YScGa2N4 (R-3m, no. 166) by PET-OMAD-S+D3(BJ) (machine-learned potential) -> minimum optical phonon frequency ω_min at the Γ point (imaginary modes negative) 86.82 cm-1
cubic perovskite CaNbO3 by r²SCAN -> minimum optical phonon frequency ω_min at the Γ point (imaginary modes negative) -86.30 cm-1
tetragonal WO3 (P4/nmm, no. 129), -1% biaxial strain in the (001) plane by PBE -> minimum optical phonon frequency ω_min at the Γ point (imaginary modes negative) -100.1 cm-1
YAl3Ga2N6 (P3m1, no. 156), -1.2% biaxial strain in the (0001) plane by PET-OMat-S (machine-learned potential) -> minimum optical phonon frequency ω_min at the Γ point (imaginary modes negative) 79.98 cm-1
AlBN2 (R3m), -1% biaxial strain in the (0001) plane by r²SCAN -> minimum optical phonon frequency ω_min at the Γ point (imaginary modes negative) 317.3 cm-1
InGaAl2N4 (P-42m, no. 111) by r2SCAN+D3(BJ) -> minimum optical phonon frequency ω_min at the Γ point (imaginary modes negative) 160.1 cm-1, average ε_∞ 5.175, static refractive index n(0) averaged over directions 2.275
SnGeSiN4 (Cm) by PET-OMat-S+D3(BJ) (machine-learned potential) -> minimum optical phonon frequency ω_min at the Γ point (imaginary modes negative) 105.2 cm-1
BiSbO4 (Cmmm), at 12 GPa by r²SCAN -> minimum optical phonon frequency ω_min at the Γ point (imaginary modes negative) -82.58 cm-1
KLaTi2O6 (Amm2), +0.5% biaxial strain in the (001) plane by PET-OMAD-S (machine-learned potential) -> minimum optical phonon frequency ω_min at the Γ point (imaginary modes negative) -74.10 cm-1
InBNP (P3m1, no. 156) by PBEsol -> minimum optical phonon frequency ω_min at the Γ point (imaginary modes negative) 126.6 cm-1
Ti2Ru4NiAl3 (P4mm, no. 99) by PET-OMat-S (machine-learned potential) -> minimum optical phonon frequency ω_min at the Γ point (imaginary modes negative) 69.93 cm-1
FeCoAl2As2 (R-3m, no. 166) by MACE-MPA-0 (machine-learned potential) -> minimum optical phonon frequency ω_min at the Γ point (imaginary modes negative) 102.2 cm-1
thorianite (ThO2) by PBEsol -> minimum optical phonon frequency ω_min at the Γ point (imaginary modes negative) 280.5 cm-1
LuAl3O6 (R3, no. 146) by PBE -> minimum optical phonon frequency ω_min at the Γ point (imaginary modes negative) 150.4 cm-1
3R-MoS2 (R3m, no. 160), +1.5% biaxial strain in the (0001) plane by PBE+D3(BJ) -> minimum optical phonon frequency ω_min at the Γ point (imaginary modes negative) 282.3 cm-1
rock-salt BaTe (Fm-3m, no. 225), -4.5% uniaxial strain along [111], other dimensions held by PBEsol -> minimum optical phonon frequency ω_min at the Γ point (imaginary modes negative) 101.3 cm-1, average ε_∞ 6.636, static refractive index n(0) averaged over directions 2.576 [measured: unstrained BaTe (cubic, Fm-3m): refractive index 2.44 (at 589 nm, 298 K); unstrained BaTe (rock-salt, Fm-3m): electronic permittivity 5.66]
β-NaS (P63/mmc, no. 194) by PBE -> minimum optical phonon frequency ω_min at the Γ point (imaginary modes negative) 66.87 cm-1
Sb2Te3 (R-3m, no. 166), +2% biaxial strain in the (0001) plane by PBE+D3(BJ) -> minimum optical phonon frequency ω_min at the Γ point (imaginary modes negative) 52.02 cm-1
Ca2Si2S3Te3 (C2/m, no. 12) by LDA -> minimum optical phonon frequency ω_min at the Γ point (imaginary modes negative) -96.51 cm-1
B3N2As (Cm) by rev-vdW-DF2 -> minimum optical phonon frequency ω_min at the Γ point (imaginary modes negative) 237.5 cm-1
ordered MnSe0.5Te0.5 (P-4m2, no. 115), on the lattice of Cd2SeTe by PBEsol -> minimum optical phonon frequency ω_min at the Γ point (imaginary modes negative) 69.59 cm-1
SnSi4C5 (R3m) by PBEsol -> minimum optical phonon frequency ω_min at the Γ point (imaginary modes negative) 102.2 cm-1
MgZnO2 (P3m1), +2.4% biaxial strain in the (0001) plane by PBE -> minimum optical phonon frequency ω_min at the Γ point (imaginary modes negative) 139.7 cm-1, average ε_∞ 3.840
gamma-InSe, +1% biaxial strain in the (0001) plane by rVV10 -> minimum optical phonon frequency ω_min at the Γ point (imaginary modes negative) 37.51 cm-1
AlPS4 (P-42c), +0.8% biaxial strain in the (001) plane by PBE+D3(BJ) -> minimum optical phonon frequency ω_min at the Γ point (imaginary modes negative) 70.42 cm-1, average ε_∞ 4.670, static refractive index n(0) averaged over directions 2.161, double refraction (n_e − n_o) -0.025
TiNbN2 (C2/m, no. 12) by LDA -> minimum optical phonon frequency ω_min at the Γ point (imaginary modes negative) 67.24 cm-1
coloradoite (HgTe), +1.6% uniaxial strain along [110] by MACE-MPA-0 (machine-learned potential) -> minimum optical phonon frequency ω_min at the Γ point (imaginary modes negative) 93.84 cm-1
Pb2HfTiO6 (R3m, no. 160) by PBE -> minimum optical phonon frequency ω_min at the Γ point (imaginary modes negative) -43.19 cm-1
InTe (C2/m) by PBE+D3(BJ) -> minimum optical phonon frequency ω_min at the Γ point (imaginary modes negative) 44.46 cm-1
In4AlSbAs4 (Cm, no. 8) by SevenNet-l3i5 (machine-learned potential) -> minimum optical phonon frequency ω_min at the Γ point (imaginary modes negative) 48.27 cm-1
YSc2AlN4 (P4/mmm, no. 123) by MACE-MPA-0 (machine-learned potential) -> minimum optical phonon frequency ω_min at the Γ point (imaginary modes negative) -279.6 cm-1
SrAuBi (P63/mmc, no. 194), -0.5% biaxial strain in the (10-10) plane by SevenNet-l3i5 (machine-learned potential) -> minimum optical phonon frequency ω_min at the Γ point (imaginary modes negative) -25.44 cm-1